crystal  symmetry  system  theory  result
antiperovskite Ba3SnO  Pm-3m  +3.6% biaxial strain in the (110) plane, other dimensions held  PBE0-1/3  strain energy per atom 26.09 meV per atom; average of the two in-plane principal stresses (tension taken as positive) 3.200 GPa
Pb2Sn2Se3Te  Amm2  -  r2SCAN+rVV10  theoretical band gap 0.3 eV